Calculated properties

## Pb5SnS5Se [P3m1, no. 156], silver substitutional on tin (AgSn), 1-in-4 replacement
PBEsol results
remark: doubtful
substitutional energy: 0.91 eV

## CuHf2Bi3 [P-4m2, no. 115], mercury substitutional on copper (HgCu), 1-in-4 replacement
PET-OMAD-S (machine-learned potential) results
substitutional energy: -0.31 eV

## wolframite-type scandium orthotantalate [P2/c, no. 13], zinc substitutional on scandium (ZnSc), 1-in-4 replacement
r2SCAN+rVV10 results
substitutional energy: 8.21 eV

## B20 PdAl, nickel substitutional on palladium (NiPd), 1-in-16 replacement
r2SCAN+rVV10 results
substitutional energy: 0.78 eV

## δ′-dititanium nitride, gold substitutional on titanium (AuTi), 1-in-20 replacement
r2SCAN+SOC results
remark: doubtful: it includes the strain energy of another functional's geometry
substitutional energy: 3.41 eV

## Zr3Au2In [P4/mmm, no. 123], titanium substitutional on zirconium (TiZr) (next to 4 Au, 4 In and 4 Zr), 1-in-12 replacement
MACE-MPA-0 (machine-learned potential) results
substitutional energy: 0.37 eV

## Mn5Si3-type Y5Si3, lead substitutional on yttrium (PbY) (8-fold site), 1-in-30 replacement
BEEF-vdW results
remark: doubtful: it includes the strain energy of another functional's geometry
substitutional energy: 1.79 eV

## W2Mo7Pt3 [Pm, no. 6], zirconium substitutional on tungsten (ZrW) (site 2 of 2), 1-in-4 replacement
PBEsol results
substitutional energy: -0.45 eV

## Nb3Te4 [P63/m, no. 176], tin substitutional on niobium (SnNb), 1-in-12 replacement
rev-vdW-DF2 results
remark: doubtful: it includes the strain energy of another functional's geometry
substitutional energy: 2.13 eV

## RuPtNi2Al4 [P4/mmm, no. 123], copper substitutional on nickel (CuNi) (site 1 of 2), 1-in-8 replacement
HSE06 results
substitutional energy: 0.94 eV

## MoN [P63/mmc], Au substituting for Mo (site 2 of 2), 1 in 16
N12 results
remark: doubtful: it includes the strain energy of another functional's geometry
substitutional energy: 5.72 eV

## TiAlN [I-4m2, no. 119], vanadium substitutional on titanium, 1-in-10 replacement
LDA results
remark: doubtful: it includes the strain energy of another functional's geometry
substitutional energy: 0.58 eV

## Hf2Zr3S7Se3, tin substitutional on hafnium (SnHf) (next to 2 S and 4 Se) in a sheet, 1-in-4 replacement
PBEsol results
remark: doubtful: it relaxed to a cell whose proportions differ from the given one's by over 8%
substitutional energy: 3.63 eV

## B20 ruthenium monosilicide, lithium substitutional on silicon (LiSi), 1-in-16 replacement
PBEsol results
remark: doubtful
substitutional energy: 1.65 eV

## Sc6AlSn [P4/mmm], Sb substituting for Sn, 1 in 4
r²SCAN results
substitutional energy: -0.26 eV

## LaNi4Cu [F-43m, no. 216], cadmium substitutional on copper (CdCu), 1-in-4 replacement
LDA results
remark: doubtful: it includes the strain energy of another functional's geometry
substitutional energy: -0.68 eV